First-principles data

wurtzite AlN co-doped with Ca (4.17% of cation sites) and Hf (4.17% of cation sites), stress-free, one quasi-random Al44Ca2Hf2N48 cell | r2SCAN+rVV10 | ε$_⊥$(0) relative to c at fixed strain 8.19 | κ$_{33}$ (static, fixed strain) 10.11
SiO/Ir(111) adsorption system | rev-vdW-DF2 (remark: this method missed its lab check on binding energies) | harmonic free energy of adsorption at 10 Pa and 200 °C -1.76 eV | harmonic free energy of adsorption at 10 Pa and 300 °C -1.53 eV | harmonic free energy of adsorption at 10 Pa and 400 °C -1.29 eV